Computed values

compound	system	method	remark	isotropic component of the ⁴⁵Sc hyperfine interaction [MHz]	⁴⁵Sc dipolar hyperfine coupling constant T (A_∥ = a_iso + 2T) [MHz]
c-indium oxide	Sc_In, charge +1, spin 1/2, on the In site with 6 O at a mean 2.19 Å, about C1 symmetry, nucleus: Sc with 6 O at 2.06 to 2.21 Å, part of the defect, 2.19 Å from the atom with the most spin	PBEsol on HSE06 geometries	transition-metal guests' couplings missed their lab check	-9.92	-0.28